compound & symmetry & system & method & remark & result \\
\hline
NaLiGd2Si4N8 & Pca21 & (010) surface & r²SCAN & - & surface formation energy 1.89 J m⁻² \\
Co3YGeB & No. 191 & - & r²SCAN & the magnetic order is undecided & maximum on-site magnetic moment 0.26 μ_B; μ_0M 0.00 T; abs(P(E_F)) 0.00 %; E(lowest non-FM order) − E(FM) -3 meV per magnetic atom \\
orthorhombic KSCN & - & - & derived from HSE06, and from the study of self-trapping (r2SCAN+rVV10, with the carrier's self-interaction removed), with any spin-orbit correction & - & calculated bandgap with any SOC correction, minus the depth of the hole polaron level 4.44 eV \\
Ta3NbNi2 & Fd-3m & - & r²SCAN & - & formation energy -0.04 eV per atom \\
TcReMoSr2TlO12 & No. 15 & - & HSE06 & - & calculated smallest valence-to-conduction band separation at the same k-point 1.90 eV \\
Au4Pd4NiTa & No. 65 & - & PBEsol & - & total magnetic moment per atom 0.00 μ_B/atom \\
Nb2SiB2 & Pmmn & - & PBEsol & - & total magnetic moment per atom 0.00 μ_B/atom \\
Al7MnTa4 (11-26) & No. 166 & - & r²SCAN & - & WF 4.40 eV \\
Co31CrSi15B & No. 6 & - & r²SCAN & - & volume per atom 10.4 Å³ per atom \\
Tc2Ta5Y15Ce2O42 & No. 1 & - & r²SCAN & - & mass per unit volume 6.43 g/cm3; E_hull (compound itself excluded from the hull) 29 meV per atom; cohesive energy 7.18 eV per atom; DOS at E_F 0.17 per eV per atom \\
Al3Zr4La2C3 & No. 12 & - & r²SCAN & - & mass per unit volume 5.52 g/cm3; E_hull (compound itself excluded from the hull) 90 meV per atom; cohesive energy 6.03 eV per atom; DOS at E_F 0.36 per eV per atom \\
AgNdCl4 (11-20) & No. 143 & - & r2SCAN+rVV10 & - & surface formation energy 0.50 J m⁻² \\
Ga2VO8As & No. 154 & - & r2SCAN+rVV10 & - & total magnetic moment per atom 0.00 μ_B/atom \\
Mg18GeSe6S13 & R3 & - & evGW0 & - & calculated bandgap energy 3.77 eV \\
In6AgTl3Li2Se12 & No. 12 & - & r2SCAN+rVV10 & - & volume per atom 24.1 Å³ per atom \\
Au6Cu5Pd & No. 123 & - & r²SCAN & - & total magnetic moment per atom 0.00 μ_B/atom \\